Computed values

Task: estimate the binary-encounter-Bethe (BEB) theory on Hartree-Fock orbitals with an ωB97M-V threshold result for gaseous SO2F (name: fluorodioxosulfur) (remark: not checked against measurements).
Answer: electron-impact ionisation rate coefficient for Maxwellian electrons at kT = 2 eV 2.1e-17 m³/s, electron-impact ionisation rate coefficient for Maxwellian electrons at kT = 3 eV 2.9e-16 m³/s, electron-impact ionisation rate coefficient for Maxwellian electrons at kT = 5 eV 3e-15 m³/s and electron-impact ionisation rate coefficient for Maxwellian electrons at kT = 10 eV 2.3e-14 m³/s